Simulation summary

Compound & Symmetry & Functional & Result \\
\hline
Gd$_{2}$CN$_{3}$Cl & #65 & r2SCAN & electron mass (along c) 0.95 m_e; electron mass (along b) 1.0 m_e; electron mass (along a) 1.1 m_e \\
C$_{13}$H$_{15}$NO$_{5}$ & #2 & r2SCAN+rVV10 & electron mass (along [1−10]) 2.5 m_e; electron mass (at 14° from [110]) 20 m_e \\